We ran harmonic transition-state theory on optB88-vdW//rev-vdW-DF2 on the dissociation of adsorbed CH$_3$NH into adsorbed CH$_3$N and H on the Al/Sc-terminated Al$_3$Sc(111) surface (remark: the same calculation in rev-vdW-DF2 missed its lab check on barriers) and found that its log10(k$_f$/s⁻¹) at 200 °C is 5.8, its log10(k$_f$/s⁻¹) at 300 °C is 7.1, its log10(k$_f$/s⁻¹) at 400 °C is 8.0 and its log10 of the reverse rate constant in s⁻¹ at 300 °C, per site at unit coverages is -0.4.
We ran harmonic transition-state theory on rev-vdW-DF2 on H atom transfer from adsorbed CHOH to the Al-terminated RuAl(100) surface, leaving COH* (remark: this method missed its lab check on barriers) and found that its log10(k$_f$/s⁻¹) at 200 °C is 2.7, its log10(k$_f$/s⁻¹) at 300 °C is 4.5, its log10(k$_f$/s⁻¹) at 400 °C is 5.8 and its log10 of the reverse rate constant in s⁻¹ at 300 °C, per site at unit coverages is 8.5.
We ran harmonic transition-state theory on r²SCAN+rVV10//rev-vdW-DF2 on the reaction CH* → C* + H* on Al-terminated θ-CuAl2(001) (remark: the same calculation in rev-vdW-DF2 missed its lab check on barriers) and found that its log10(k$_f$/s⁻¹) at 200 °C is -11.2, its log10(k$_f$/s⁻¹) at 300 °C is -6.9, its log10(k$_f$/s⁻¹) at 400 °C is -3.9 and its log10 of the reverse rate constant in s⁻¹ at 300 °C, per site at unit coverages is 3.5.
We ran harmonic transition-state theory on r²SCAN+rVV10//rev-vdW-DF2 on the reaction CH* → C* + H* on Al-terminated γ-TiAl(110) (remark: the same calculation in rev-vdW-DF2 missed its lab check on barriers; the slab's lower magnetic state isn't used) and found that its log10(k$_f$/s⁻¹) at 200 °C is 1.2, its log10(k$_f$/s⁻¹) at 300 °C is 3.2, its log10(k$_f$/s⁻¹) at 400 °C is 4.7 and its log10 of the reverse rate constant in s⁻¹ at 300 °C, per site at unit coverages is 2.6.
When scission of surface-bound CCHCHCCHC into surface-bound CCHCHC and CHC on Rh(111) predosed with N to 4.0 atoms/nm² (periodic surface cell of 1.01 square nanometres) is calculated with harmonic transition-state theory on optB88-vdW//rev-vdW-DF2 (remark: the same calculation in rev-vdW-DF2 missed its lab check on clean surfaces' barriers; the layer rearranges into a higher form than its reference, and a lower one may exist), the log10(k$_f$/s⁻¹) at 200 °C is -1.8, the log10(k$_f$/s⁻¹) at 300 °C is 0.9 and the log10(k$_f$/s⁻¹) at 400 °C is 2.9.
When the reaction TaI$_5$* + H* → TaI$_4$* + HI* on Si-terminated TaSi$_2$(10-12) is calculated with harmonic transition-state theory on RPBE//rev-vdW-DF2 (remark: the barrier may be far too high, as the path may not begin at the reactant's lowest pose; only an estimate, as no saddle converged), the log₁₀(k$_1$/s⁻¹), forward step, per site with θ = 1 for each adsorbed reactant, T = 200 °C is -10.3, the log₁₀(k$_1$/s⁻¹), forward step, per site with θ = 1 for each adsorbed reactant, T = 300 °C is -6.1, the log₁₀(k$_1$/s⁻¹), forward step, per site with θ = 1 for each adsorbed reactant, T = 400 °C is -3.2 and the log10 of the reverse rate constant in s⁻¹ at 300 °C, per site at unit coverages is -6.8.
We ran harmonic transition-state theory on optB88-vdW//rev-vdW-DF2 on Mo(PF)F(a) → MoF(a) + PF(a) on the molybdenum (110) surface (remark: the same calculation in rev-vdW-DF2 missed its lab check on barriers) and found that its log10(k$_f$/s⁻¹) at 200 °C is 3.9, its log10(k$_f$/s⁻¹) at 300 °C is 5.5, its log10(k$_f$/s⁻¹) at 400 °C is 6.6 and its log10 of the reverse rate constant in s⁻¹ at 300 °C, per site at unit coverages is 6.2.
We ran harmonic transition-state theory on r²SCAN+rVV10//rev-vdW-DF2 on breakdown of CH$_2$C already adsorbed on ruthenium (10-15) into CH$_2$* and adsorbed C (remark: the same calculation in rev-vdW-DF2 missed its lab check on barriers) and found that its log10(k$_f$/s⁻¹) at 200 °C is -0.2, its log10(k$_f$/s⁻¹) at 300 °C is 2.2, its log10(k$_f$/s⁻¹) at 400 °C is 3.8 and its log10 of the reverse rate constant in s⁻¹ at 300 °C, per site at unit coverages is 2.8.
We ran harmonic transition-state theory on r²SCAN+rVV10//rev-vdW-DF2 on the H-transfer step from adsorbed CH$_3$CH(CH$_3$)OH to the Cu(111) surface, CH$_3$CH(CH$_3$)OH* → CH$_3$CH(CH$_3$)O* + H* (remark: the same calculation in rev-vdW-DF2 missed its lab check on barriers) and found that its log10(k$_f$/s⁻¹) at 200 °C is 3.8, its log10(k$_f$/s⁻¹) at 300 °C is 5.4, its log10(k$_f$/s⁻¹) at 400 °C is 6.5, its log10 of the reverse rate constant in s⁻¹ at 300 °C, per site at unit coverages is 1.7 and its log10 γ at 300 °C, γ = reaction probability per gas-surface collision is -4.8.
When I atom transfer from adsorbed SiClI to the Si-terminated CoSi$_2$(111) surface, leaving SiCl* is calculated with harmonic transition-state theory on RPBE//rev-vdW-DF2 (remark: the saddle has no imaginary mode on a rigid slab), the log10(k$_f$/s⁻¹) at 200 °C is 9.1, the log10(k$_f$/s⁻¹) at 300 °C is 9.7, the log10(k$_f$/s⁻¹) at 400 °C is 10.2 and the log10 of the reverse rate constant in s⁻¹ at 300 °C, per site at unit coverages is 5.5.
We ran harmonic transition-state theory on r²SCAN+rVV10//rev-vdW-DF2 on the reaction SiClCH3* → CH3* + SiCl* on Si-terminated MnP-type RhSi(011) (axes b < a < c) (remark: the same calculation in rev-vdW-DF2 missed its lab check on barriers) and found that its log10(k$_f$/s⁻¹) at 200 °C is 2.7, its log10(k$_f$/s⁻¹) at 300 °C is 4.5, its log10(k$_f$/s⁻¹) at 400 °C is 5.8 and its log10 of the reverse rate constant in s⁻¹ at 300 °C, per site at unit coverages is 5.0.
When the loss of one H atom from adsorbed CH$_3$CO to the Ir(111) surface, leaving CH$_2$CO* and H*, at a CO precoverage of 7.8 per nm² (periodic surface cell of 1.03 square nanometres) is calculated with harmonic transition-state theory on RPBE//rev-vdW-DF2 (remark: the layer rearranges into a higher form than its reference, and a lower one may exist), the log10(k$_f$/s⁻¹) at 200 °C is -3.1, the log10(k$_f$/s⁻¹) at 300 °C is -0.4, the log10(k$_f$/s⁻¹) at 400 °C is 1.5 and the log10 of the reverse rate constant in s⁻¹ at 300 °C, per site at unit coverages is 5.8.
We ran harmonic transition-state theory on RPBE//rev-vdW-DF2 on hydrogen transfer from adsorbed CHC to the N-terminated ε-TaN(10-11) surface to form adsorbed C2 and found that its log10(k$_f$/s⁻¹) at 200 °C is 3.8, its log10(k$_f$/s⁻¹) at 300 °C is 5.5, its log10(k$_f$/s⁻¹) at 400 °C is 6.7 and its log10 of the reverse rate constant in s⁻¹ at 300 °C, per site at unit coverages is 1.8.
When the reaction CH3CHC* → CH2CHC* + H* on Si-terminated ZrSi2(021) (axes c < a < b) is calculated with harmonic transition-state theory on RPBE//rev-vdW-DF2, the log10(k$_f$/s⁻¹) at 200 °C is 0.4, the log10(k$_f$/s⁻¹) at 300 °C is 2.5, the log10(k$_f$/s⁻¹) at 400 °C is 4.0 and the log10 of the reverse rate constant in s⁻¹ at 300 °C, per site at unit coverages is 1.0.
When the reaction Al(Cp)* → Al* + (Cp)* on Al/Ir-terminated IrAl(110) is calculated with harmonic transition-state theory on rev-vdW-DF2 (remark: this method missed its lab check on barriers), the log10(k$_f$/s⁻¹) at 200 °C is 0.1, the log10(k$_f$/s⁻¹) at 300 °C is 2.2, the log10(k$_f$/s⁻¹) at 400 °C is 3.6, the log10 of the reverse rate constant in s⁻¹ at 300 °C, per site at unit coverages is 7.1 and the log10 γ at 300 °C, γ = reaction probability per gas-surface collision is 0.0.
We ran harmonic transition-state theory on rev-vdW-DF2 on the fragmentation of adsorbed SiI$_2$N(CH$_3$)$_2$ into N(CH$_3$)$_2$ and SiI$_2$ adspecies on Si-terminated t-MoSi$_2$(112) (remark: this method missed its lab check on barriers) and found that its log10(k$_f$/s⁻¹) at 200 °C is 10.9, its log10(k$_f$/s⁻¹) at 300 °C is 11.3 and its log10(k$_f$/s⁻¹) at 400 °C is 11.6.